First-principles data

Task: estimate the r2SCAN+rVV10 result for I-copper tungsten sulfide.
Answer: bulk modulus 32 GPa